DFT results

r2SCAN+rVV10 with HSE06 band edges gives phosphorus-site tin (Sn(P)) in indium phosphide (InP) (under the most favourable growth conditions for the dopant, Δμ_Sn = 0 eV and Δμ_P = -0.71 eV relative to the elemental phases) (remark: not checked against measurements) a formation energy with Fermi level at valence band top (charge +1) of 1.18 eV, a formation energy with Fermi level at valence band top (charge -1) of 2.07 eV and a formation energy with Fermi level in mid gap of 1.36 eV.

r2SCAN with HSE06 band edges + a polaron self-interaction correction gives oxygen-site phosphorus (P(O)) in monoclinic gallium(III) oxide (Wyckoff position 4i, 3-fold coordinated by Ga at 1.87 Å on average, chemical potentials chosen to minimize the formation energy, μ_P = -0.64 eV and μ_O = -3.21 eV referenced to the elements) (remark: not checked against measurements) a formation energy with Fermi level at valence band top (charge 0) of 3.71 eV.